p(2×2) buckled-dimer reconstruction of clean Si(100), band of the skeletal bend at N bonded to two C and Si (mixed with the motion of the slab's own bonds; one mode per cell) at the reacting site after the step HfCp(NMe2)3 → Hf(C5H5)(NMe2)2* + NMe2*, cell area 1.2 nm² by r²SCAN+rVV10 (remark: the product may have lower forms) => contribution of the assigned motion to the band 35 %
α-cristobalite SiO2(101) slab with single (Q3) silanols at a coverage of 4.9 nm⁻², C atom (bonded to 3 C and Ga; one of 3 alike) of intact adsorbed Ga(tBu)3, areal coverage of 0.61 per square nanometer by PBEsol ΔSCF on r²SCAN+rVV10 geometries (remark: not checked against measurements) => core-level C 1s binding-energy shift (relative to C bonded to 3 C and Ga in gaseous Ga(tBu)3) -0.71 eV
adlayer of CH on Al/Cu-terminated θ-CuAl2(101), surface cell area 1.41 nm² by r²SCAN+rVV10//rev-vdW-DF2 (remark: not checked against measurements; the surface itself rearranges) => E_form per adsorbate (mean, 4.3 nm⁻², reference states CH4(g), H2(g)) 1.67 eV, E_form per adsorbate (mean, 6.4 nm⁻², reference states CH4(g), H2(g)) 1.66 eV
tantalum nitride (P-6m2, #187), freestanding 1.3 nm thick membrane with (0001) surface orientation, made, 9 atomic planes, Ta termination on each side, ordered N adsorption on the top surface at 6.7 atoms nm⁻² by r2SCAN => separation of atomic planes 1 and 2 from the top after relaxation 1.526 Å, separation of atomic planes 2 and 3 from the top after relaxation 1.408 Å, separation of atomic planes 3 and 4 from the top after relaxation 1.452 Å
fcc Cu Σ7 (321)[-111] symmetrical tilt boundary containing In, solute on the Cu site 0.5 Å away from the interface plane, boundary area of 0.96 nm² per solute atom by r2SCAN (remark: this method missed its lab check) => E_seg relative to a substitutional site in bulk Cu (negative if bound) -0.51 eV
hydroxylated α-Al2O3 (0001) with a bridging OH density of 15.3 nm⁻², reaction O-H* + BMe3 → O-BMe2* + CH4 (first ligand exchange), 1.37 nm² supercell by transition-state theory on r²SCAN+rVV10 (remark: this method missed its lab check on barriers) => log10(k/s⁻¹) from the adsorbed state at 300 °C -1.7, log10(k/s⁻¹) from the adsorbed state at 400 °C 0.1
Si dangling bond with three N back-bonds and added SH near the Si3N4 interface on the polar faces of GaN, 5.1 Å into amorphous Si3N4 from interface 2 (N face, (000-1), of GaN) by HSE06 (remark: one site in one model; a metastable level; a lower structure may be missing; the defect moves or rebonds away from this site; the carrier is trapped on other atoms nearby; this method missed its lab check) => trap energy E_T − E_V for the +1/0 transition, with respect to the GaN valence band 1.05 eV
orthorhombic (Pca2_1) Hf0.5Zr0.5O2(001) ferroelectric capacitor with Mo(110) electrodes at zero bias, 8 cation planes thick, ordered alloy, bcc Mo strained to fit the film, abrupt single-domain model, polarization counted from cubic fluorite, with Ti in place of the metal of the electrode's first plane at its top interface, polarized away from the top interface, planes counted from the interface that the polarization points away from by r²SCAN+rVV10 (remark: not checked against measurements) => out-of-plane polar cation–anion displacement δ_z in cation plane 2 0.30 Å, out-of-plane polar cation–anion displacement δ_z in cation plane 3 0.31 Å, out-of-plane polar cation–anion displacement δ_z in cation plane 4 0.31 Å, out-of-plane polar cation–anion displacement δ_z in cation plane 5 0.31 Å, out-of-plane polar cation–anion displacement δ_z in cation plane 6 0.32 Å, out-of-plane polar cation–anion displacement δ_z in cation plane 7 0.31 Å
single W adatom on the Mo(110) surface whose outermost layer is one-quarter Ru by r²SCAN+rVV10 (remark: the added element's arrangement is assumed) => ΔE for adatom–surface atom exchange -0.478 eV
bare Ni(111) slab, surface Ni atom (bonded to 9 Ni, and to Cl and Mo of the adsorbate; 0.1 Å above the adsorbate-free surface's top heavy atom; one of 2 alike) beside the adsorbed product of the step MoCl5 → MoCl4* + Cl*, areal coverage of 1.20 per square nanometer by r²SCAN ΔSCF on r²SCAN+rVV10 geometries (remark: its lab check passed, but had no case like this; its calibration, in a metal, may not carry over; the product may have lower forms; about the mean of a spin-split line) => E_B(Ni 2p3/2) (E_F = 0, calibrated to one experimental line) 852.04 eV
a-InGaZnO4, O atom (bonded to 3 In and 1 Zn; 2.77 Å from the defect) at an O vacancy (charge +2; the missing O was bonded to 1 In and 2 Zn; nearest metals Zn at 2.0 Å, In at 2.2 Å, Zn at 2.4 Å, Ga at 2.7 Å and Ga at 2.7 Å) by LAK on r²SCAN geometries (remark: such values missed their lab check; a learned potential made the glass) => ¹⁷O quadrupolar coupling constant C_Q 3.51 MHz
AlN (P63mc), Se on N's site at the threading edge (a-type) dislocation, Burgers vector 1/3⟨11-20⟩, line along [0001], glide plane (1-100), core structure: 4 ring, one defect per 10.0 Å of line by HSE06 on r²SCAN geometries (remark: the same calculation in r2SCAN missed its lab check in Si; the clean core has a lower form, which was corrected for; the core shifts or is rebuilt, so it depends on the defects' spacing) => dislocation binding energy of the defect with charge +1, positive if attractive 3.38 eV, dislocation binding energy of the defect with charge 0, positive if attractive 5.31 eV
gallium phosphide, H in an interstitial position, charge +1, C3v symmetry, local vibrational mode: the 2nd highest of 4, 2-fold degenerate by PBEsol at r²SCAN's lattice => harmonic vibrational frequency (64-site supercell, single k-point) 422 cm-1
Fe on In's site near the interface of amorphous HfO2 on amorphous In3GaZn2O8, 0.7 Å into the amorphous In3GaZn2O8 from interface 2, at a site bonded to 6 O by HSE06 (remark: one site in one model) => net magnetic moment (spin only) in charge state +1 4 Bohr magnetons, d(Fe–O), shortest bond of the Fe atom, q = +1 1.753 Å, IAO partial charge on Fe (charge state +1) 1.77 e, maximum Hirshfeld spin moment on a single atom (Fe), charge state +1 3.42 Bohr magnetons
elementary step CHCCHCHCHO* + O* → CHCCHCHCO* + OH* on Pt(111) by optB88-vdW//rev-vdW-DF2 (remark: the same calculation in rev-vdW-DF2 missed its lab check) => activation energy relative to the separately adsorbed reactants 1.37 eV
adsorbate-free Ta(110) surface, ordered monolayer of the carboxylic acid C12H25NO2 (R-COOH → RCOO* + ½ H2, R = 11-aminoundecyl), 3.72 molecules/nm², 2 per cell by optB88-vdW on rev-vdW-DF2 geometries (remark: not checked against measurements; a carboxylate has bent over, and binds through its carbon too) => energy of reaction per attached molecule starting from the unfunctionalised substrate and the gas (negative if downhill) -4.85 eV
magnesium oxide, Mg-site Zr, charge +1, spin 1/2, about D4h symmetry, nucleus: O with 5 Mg at 2.06 to 2.14 Å and 1 Zr at 2.18 Å, 2.18 Å from the atom with the most spin, mean of 4 alike by HSE06 => ¹⁷O principal hyperfine coupling constant (smallest in magnitude) 6.24 MHz, intermediate-magnitude principal value of the ¹⁷O hyperfine tensor 6.43 MHz, largest-magnitude principal value of the ¹⁷O hyperfine tensor -14.3 MHz, core contribution to the ¹⁷O Fermi contact term 4.03 MHz
wurtzite ZnO (P63mc), N on O's site next to N on O's site, charge -1, Cs symmetry by r2SCAN => mean bond length d_N–Zn over 4 bonds of the defect N that forms the shortest single N–Zn contact 1.937 Å, mean N–Zn distance over 4 neighbors of the defect N with the longer nearest-Zn distance 1.934 Å, net spin magnetic moment 1 Bohr magnetons
oxygen vacancy (V_O) close to the interface between amorphous SiO2 and amorphous InGaZnO4 (model 2), 0.5 Å into the amorphous InGaZnO4 from interface 2, total charge 0, reaction: the O vacancy + H2 → 2 H on its cations by HSE06 + transition-state theory with a kT/h prefactor (remark: one path at one site in one model; not checked against measurements) => log₁₀ of the forward reaction rate (s⁻¹) including zero-point energy at 125 °C -2.0, log₁₀ of the forward reaction rate (s⁻¹) including zero-point energy at 400 °C 4.3, zero-point-corrected log10 of the reverse reaction rate in s⁻¹ at 125 °C -13.5, zero-point-corrected log10 of the reverse reaction rate in s⁻¹ at 400 °C -2.5
rhodium aluminide (Pm-3m, #221), Ar interstitial migration, argon pressure of 1 bar, dilute limit assumed, ignoring compound formation by r²SCAN+rVV10 + harmonic transition-state theory on rescaled r²SCAN geometries and vibrations (remark: not checked against measurements; the small cell strains the interstitial, raising its energy; the small cell strains the saddle, raising its energy; a lower path may have been missed) => log10 permeability in atoms/(m·s) at 100 °C -168.5, log10 permeability in atoms/(m·s) at 400 °C -86.5, log10 permeability in atoms/(m·s) at 800 °C -48.5
Mo3Al (Pm-3n, #223), Mo-site La, Δμ_i ≤ 0 and vacancy E_f ≥ 0 as the only bounds on the rich limits, no limits from other compounds by RPBE on r²SCAN geometries (remark: not checked against measurements) => dissolution energy of La from bulk La (Mo-rich) 3.75 eV, dissolution energy of La from bulk La (Al-rich) 3.45 eV
clean aluminum (111) surface, reaction AlMe3 → AlMe2* + Me* (dissociative adsorption), 1.10 nm² surface cell by rev-vdW-DF2//r²SCAN+rVV10 (remark: not checked against measurements) => adsorption energy prior to reaction, negative for binding -0.65 eV, E_rxn (product vs. separated reactants) -0.53 eV
isolated Bi adatom on clean β-Mo2N(001) by transition-state theory on r²SCAN+rVV10 with rev-vdW-DF2's prefactor (remark: this method missed its lab check on barriers; the slab's magnetism may be an artefact) => adatom hop rate per path along the easy diffusion direction at 25 °C 1.9e-14 s⁻¹, adatom hop rate per path along the easy diffusion direction at 100 °C 3.5e-09 s⁻¹, adatom hop rate per path along the easy diffusion direction at 250 °C 0.0035 s⁻¹, adatom hop rate per path along the easy diffusion direction at 400 °C 7.4 s⁻¹
amorphous InZnO_x (In/Zn = 1/5), Zn atom (bonded to 4 O; 3.22 Å from the defect) at an O vacancy with one H 2.6 Å away (charge +1; as H on metal; the missing O was bonded to 1 In and 3 Zn; the metals nearest to the vacant site are Zn at 2.4 Å, Zn at 2.6 Å, Zn at 2.7 Å, In at 2.9 Å and Zn at 3.1 Å) by r2SCAN (remark: such values missed their lab check; a learned potential made the glass; includes a lasting rearrangement of the glass) => C_Q (e²qQ/h) of ⁶⁷Zn -11.5 MHz, electric-field-gradient (EFG) asymmetry η 0.51
the reaction CHOH* → HCO* + H* on Rh(100) by rev-vdW-DF2 (remark: further bonds break past the saddle) => O-H separation at the saddle point for the dissociating bond 1.44 Å, imaginary frequency of the transition state (magnitude, rigid slab) 1114 cm-1, net atomic Bader charges summed over the adsorbate in the transition state -0.22 e, ZPE difference between transition state and initial state -0.22 eV
baddeleyite-type hafnium oxide, pair made of Hf-site Sn and Li in an interstitial position, μ_tot(q = 0) = 1 μB, μ_tot(q = -1) = 0 μB, q = 0 in a metastable atomic configuration by DD-r²SCAN (remark: one charge is never the lowest (negative U); such values missed their lab check) => PL band width W(0 K) for electron capture by the 0 state 0.56 eV
interstitial H in amorphous Sn-Zn oxide (Sn:Zn = 1:2), 154-atom sample no. 1, Fermi level at the conduction band minimum, against ½H2 by HSE06 (remark: a learned potential made the glass; not checked against measurements; includes a lasting rearrangement of the glass) => minimum E_form over sites (q = -1, hydroxyl next to 2 trapped electrons) -0.28 eV
c-indium oxide, pair made of In-site Zn and F in an interstitial position, charge -1, spin 1/2, on the In site with 6 O at a mean 2.18 Å, about C1 symmetry, nucleus: In with 6 O at 2.15 to 2.24 Å, 4.51 Å from the atom with the most spin by PBEsol on HSE06 geometries (remark: the isotropic part lacks core polarization) => A_iso(¹¹⁵In) -39.4 MHz, anisotropic ¹¹⁵In hyperfine interaction constant b (A∥ = a + 2b) 2.68 MHz
monoclinic zirconia, pair made of O-site Cl and Zr-site Si, charge 0, spin 1/2, on the O site with 3 Zr at a mean 2.09 Å, about C1 symmetry, nucleus: Si with 5 O at 1.72 to 1.86 Å and 1 Cl at 2.35 Å, part of the defect, 4.67 Å from the atom with the most spin by PBEsol on HSE06 geometries (remark: this charge is never the stable one; the isotropic part lacks core polarization) => Fermi-contact hyperfine coupling a for silicon-29 -0.05 MHz, b(²⁹Si) (A∥ = a + 2b) -0.06 MHz
HfAl2O5 (amorphous), reaction Al-O + H2 → Al-H + H-O of one molecule with one Al-O bond, mean from a sample of 3 typical bonds by PBE0-D3(BJ) on r²SCAN+rVV10 geometries (remark: barely checked against measurements; a learned potential made the glass; probably about 0.2 eV too low, to judge by coupled cluster on molecules; the search is unsure in glasses with a metal; many such bonds gave no path; at some sites the attacked bond doesn't fully break) => saddle-point energy (isolated molecule + pristine glass taken as zero) 2.48 eV
methanol on the bare GaSb(110) surface, coverage 0.63 × 10¹⁴ cm⁻², molecular state by r²SCAN+rVV10 => adsorbate net charge from Bader analysis 0.00 e, E_vac(after adsorption) − E_vac(before adsorption) -0.41 eV
α-quartz germanium dioxide, pair made of Ge-site Hf and H in an interstitial position, charge +1, C1 symmetry, local vibrational mode: the 3rd highest of 3, mostly of atoms other than the defect's H, in a phonon gap by r2SCAN (remark: its lab check passed, but had no case like this; may lie within the host's longitudinal optical band) => harmonic frequency ω 649 cm-1